{"compound": "2H-tin disulfide", "system": "freestanding sheet, 3 layers", "lab value": "SnS2 (P-3m1): ionisation energy 6.54 eV", "method": "r²SCAN+D3(BJ)", "ionization energy [eV]": 7.06}
{"compound": "Zn₂CdSSe₂", "space_group": "I4̄m2", "system": "(100)-oriented surface, 4.0 Å film", "method": "r2SCAN", "ionization energy [eV]": 5.78}
{"compound": "FeYF₆", "space_group": "C2/m", "system": "(100)-oriented surface, 5.2 Å film", "method": "LDA", "ionization energy [eV]": 8.56}
{"compound": "Al2NP", "space_group": "Pmc21", "system": "(110) surface, 15.1 Å film", "method": "PBEsol", "ionization energy [eV]": 5.27}
{"compound": "lead sesquioxide", "space_group": "R3̄", "system": "(112̄0)-oriented surface, 5.8 Å film", "method": "r2SCAN", "ionization energy [eV]": 5.97}
{"compound": "RaLi₂GeSe₄", "space_group": "I4̄2m", "system": "(100)-oriented surface, 10.5 Å film", "method": "N12-SX", "ionization energy [eV]": 6.19}
{"compound": "Pt4S3Se5", "system": "sheet", "method": "LAK", "remark": "doubtful", "ionization energy [eV]": 5.88}
{"compound": "Ga₄InAs₂Sb₃", "space_group": "R3m", "system": "(112̄0)-oriented surface, 8.5 Å film", "method": "LDA", "ionization energy [eV]": 4.83}
{"compound": "GeSi₂O₆", "space_group": "C2/c", "system": "(010)-oriented surface, 11.1 Å film", "method": "HISS", "ionization energy [eV]": 8.21}
{"compound": "copper indium sulfide", "space_group": "Pna2₁", "system": "(010)-oriented surface, 3.9 Å film", "lab value": "CuInS2 (I-42d): ionisation energy 5.05 eV", "method": "HISS", "ionization energy [eV]": 6.26}
{"compound": "Ga₂NP", "space_group": "Pmc2₁", "system": "(110)-oriented surface, 9.1 Å film", "method": "LDA", "ionization energy [eV]": 5.56}
{"compound": "LaHI₂", "system": "neutral vacancy on the La sublattice in a sheet, 64-atom cell", "method": "r²SCAN+D3(BJ)-ATM", "ionization energy [eV]": 6.49}
{"compound": "ScBi3O6", "space_group": "P21/c", "system": "(010) surface, 6.2 Å film", "method": "PBEsol", "ionization energy [eV]": 5.49}
{"compound": "InCa₃N₃", "space_group": "Cmcm", "system": "(001)-oriented surface, 10.0 Å film", "method": "vdW-DF-C09", "ionization energy [eV]": 3.24}
{"compound": "SnSi₂Ge₃", "space_group": "C2/m", "system": "(100)-oriented surface, 17.2 Å film, hydrogen-capped", "method": "LAK", "ionization energy [eV]": 4.62}
{"compound": "ZnCd₂S₂Te", "space_group": "P3m1", "system": "(112̄0)-oriented surface, 4.1 Å film", "method": "r²SCAN+D3(BJ)", "ionization energy [eV]": 6.03}